compound, system, method, formed N-Al bond length in the final state (FS) [angstrom], formed H-N bond length in the final state (FS) [angstrom]
AlN(112̄0) clean surface, "reaction NH3(g) → NH2* + H* (dissociative adsorption; NH2 goes to the Al atom and H to the N atom) at two bonded surface atoms (bare Al and bare N), surface cell area 1.07 nm²", r2SCAN+rVV10, 1.80, 1.02